{"compound": "Ge", "space_group": "Fd-3m", "system": "Mn on Ge's site at the perfect screw dislocation, Burgers vector 1/2⟨110⟩, line along ⟨110⟩, core structure: glide set, reconstructed with a double period, one defect per 16.1 Å of line", "method": "DFT (r2SCAN)", "distance from Mn to its nearest atom (at the core, charge -1) [Å]": 2.47, "Löwdin charge of Mn (at the core, charge -1) [e]": 0.98, "Hirshfeld moment of Mn (at the core, charge -1) [μB]": 3.97, "distance of its best site from the core's centre (charge -1) [Å]": 2.9, "excess Voronoi volume of its best site in the clean core (charge -1) [%]": 5.4}